Computed values

Ga_Te in free-standing monolayer 2H-MoTe2 by HSE06 (remark: not checked against measurements) => formation energy when neutral (from solid Ga and solid Te) 2.07 eV
S on Mo's site in free-standing monolayer MoS2 (2H) under 2% biaxial compression by rev-vdW-DF2 (remark: not checked against measurements) => formation energy when neutral (from α-S and bcc Mo) 6.51 eV, formation energy when neutral (Mo-rich) 7.83 eV, formation energy when neutral (S-rich) 3.87 eV
a vacancy of Se beside a vacancy of Se in the same plane in free-standing monolayer 1T-PtSe2 by r²SCAN+rVV10 (remark: depends on the cell's size; not checked against measurements) => formation energy when neutral (from solid Se) 4.21 eV, formation energy when neutral (Pt-rich) 3.15 eV, formation energy when neutral (Se-rich) 4.21 eV
Ti adatom on a freestanding 2H-MoSe2 monolayer by r²SCAN+rVV10 (remark: not checked against measurements) => formation energy when neutral (from hcp Ti) 1.95 eV
Mo on W's site beside an adatom of H in free-standing monolayer 2H-WSe2 by HSE06 (remark: the same atoms are lower as another defect; not checked against measurements) => formation energy when neutral (from bcc Mo, H2 gas and bcc W) 1.43 eV
isolated Hf adatom on an unsupported hBN monolayer by rev-vdW-DF2 (remark: not checked against measurements) => formation energy when neutral (from hcp Hf) 5.68 eV
adatom of H on free-standing monolayer WS2 (2H) under 2% biaxial tension by rev-vdW-DF2 (remark: not checked against measurements) => formation energy when neutral (from H2 gas) 1.84 eV
Cl on an inner site of N in free-standing monolayer MoSi2N4 by rev-vdW-DF2 (remark: not checked against measurements) => formation energy when neutral (from Cl2 gas and N2 gas) 3.40 eV
OH-for-S substitution in a free-standing octahedral (1T) ZrS2 monolayer by HSE06 (remark: depends on the cell's size; a lower bound, as the guest's own compounds aren't counted; not checked against measurements) => formation energy when neutral (Zr-rich, with O from O2 gas and H from H2 gas) -4.20 eV, formation energy when neutral (S-rich, with O from O2 gas and H from H2 gas) -1.55 eV
Sb on Sn's site beside a vacancy of S in free-standing monolayer 1T-SnS2 by r²SCAN+rVV10 (remark: a lower bound, as the guest's own compounds aren't counted; not checked against measurements) => formation energy when neutral (Sn-rich, with Sb from solid Sb) 1.89 eV, formation energy when neutral (S-rich, with Sb from solid Sb) 1.20 eV
Ti adatom defect in free-standing monolayer InSe by rev-vdW-DF2 (remark: not checked against measurements) => formation energy when neutral (from hcp Ti) 1.65 eV
nitrogen substituting for selenium in a free-standing black-phosphorus-like puckered SnSe monolayer by rev-vdW-DF2 (remark: a carrier spreads over the cell; not checked against measurements) => formation energy when neutral (from N2 gas and solid Se) 2.32 eV
Se-site Zr in free-standing 1T-ZrSe2 single layer by r²SCAN+rVV10 (remark: depends on the cell's size; the same atoms are lower as another defect; not checked against measurements) => formation energy when neutral (from hcp Zr and solid Se) 4.03 eV, formation energy when neutral (Zr-rich) 1.79 eV, formation energy when neutral (Se-rich) 8.51 eV
oxygen substituting for sulfur in a free-standing black-phosphorus-like puckered SnS monolayer by rev-vdW-DF2 (remark: depends on the cell's size; a lower bound, as the guest's own compounds aren't counted; not checked against measurements) => formation energy when neutral (Sn-rich, with O from O2 gas) -2.17 eV, formation energy when neutral (S-rich, with O from O2 gas) -1.33 eV
Sn_S point defect in a free-standing Cairo-pentagonal PdS2 monolayer by HSE06 (remark: depends on the cell's size; a hybrid suits the metal reservoir poorly; a lower bound, as the guest's own compounds aren't counted; not checked against measurements) => formation energy when neutral (S-rich, with Sn from α-Sn) 1.22 eV, formation energy when neutral (Pd-rich, with Sn from α-Sn) 0.58 eV
Re on Zr's site in free-standing monolayer ZrNCl (β) by HSE06 (remark: depends on the cell's size; a hybrid suits the metal reservoir poorly; not checked against measurements) => formation energy when neutral (from hcp Re and hcp Zr) 7.19 eV
an adatom of Sb on free-standing monolayer phosphorene by r²SCAN+rVV10 (remark: not checked against measurements) => formation energy when neutral (from solid Sb) 1.86 eV
adsorbed H atom (H_ad) on free-standing monolayer 1T-PtS2 by HSE06 (remark: a hybrid suits the metal reservoir poorly; not checked against measurements) => formation energy when neutral (from H2 gas) 0.77 eV
Se-site F in free-standing 1T-SnSe2 single layer by r²SCAN+rVV10 (remark: depends on the cell's size; not checked against measurements) => formation energy when neutral (from F2 gas and solid Se) -2.47 eV
in-layer Hf interstitial defect in free-standing ML 1T-HfSe2 by HSE06 (remark: depends on the cell's size; the same atoms are lower as another defect; not checked against measurements) => formation energy when neutral (from hcp Hf) 2.28 eV, formation energy when neutral (Hf-rich) 2.28 eV, formation energy when neutral (Se-rich) 6.93 eV
C on S's site in free-standing monolayer GaS by rev-vdW-DF2 (remark: a lower bound, as the guest's own compounds aren't counted; not checked against measurements) => formation energy when neutral (Ga-rich, with C from graphite) 2.94 eV, formation energy when neutral (S-rich, with C from graphite) 4.22 eV
Ru_Pd point defect in a free-standing Cairo-pentagonal PdSe2 monolayer by rev-vdW-DF2 (remark: a lower bound, as the guest's own compounds aren't counted; not checked against measurements) => formation energy when neutral (Se-rich, with Ru from hcp Ru) 1.65 eV, formation energy when neutral (Pd-rich, with Ru from hcp Ru) 2.03 eV
Zn_Sn in free-standing monolayer SnO by r²SCAN+rVV10 (remark: not checked against measurements) => formation energy when neutral (from hcp Zn and α-Sn) 0.33 eV
Ga_Te in free-standing monolayer GaTe by HSE06 (remark: not checked against measurements) => formation energy when neutral (from solid Ga and solid Te) 2.47 eV, formation energy when neutral (Ga-rich) 1.54 eV, formation energy when neutral (Te-rich) 3.40 eV